[r2SCAN+rVV10//rev-vdW-DF2] solid Fe(C7H7O)2 (C7H7O has SMILES CC([O-])=C1C=CC=C1), molecular crystal, space group P21/c, 4 formula units per primitive cell (remark: the same calculation in rev-vdW-DF2 missed its lab check on differences between like compounds): static sublimation energy (no vibrations) = 140.9 kJ/mol, sublimation enthalpy at 298 K = 134.4 kJ/mol
[r2SCAN-D4//rev-vdW-DF2] sublimation Al2(NMe2)4(Me)2(s) → Al2(NMe2)4(Me)2(g), molecular crystal (hypothetical), prototype: Ga analogue, space group: P21/c, f.u. per primitive cell: 4, disorder: approximated by an ordered model (remark: the same calculation in rev-vdW-DF2 missed its lab check on differences between like compounds): static sublimation energy (no vibrations) = 96.8 kJ/mol, sublimation enthalpy at 298 K (estimated as the static energy minus 2RT) = 91.8 kJ/mol, D4 dispersion part of the static sublimation energy = 63.5 kJ/mol
[PBE0-D4//rev-vdW-DF2] sublimation Al2(OSiMe3)2H4(s) → Al2(OSiMe3)2H4(g), molecular crystal, sp. gr. C2/c, Z(primitive) = 2 (remark: the same calculation in rev-vdW-DF2 missed its lab check on differences between like compounds): static sublimation energy (no vibrations) = 122.4 kJ/mol, sublimation enthalpy at 298 K (estimated as the static energy minus 2RT) = 117.5 kJ/mol, D4 dispersion part of the static sublimation energy = 100.3 kJ/mol
[r2SCAN+rVV10//rev-vdW-DF2] sublimation reaction 1/4 Ta4Cl16F4(s) = TaCl4F(g), molecular crystal, SG I-4, 1 f.u./primitive cell (remark: the same calculation in rev-vdW-DF2 missed its lab check on differences between like compounds): static sublimation energy (no vibrations) = 102.9 kJ/mol, sublimation enthalpy at 298 K = 98.3 kJ/mol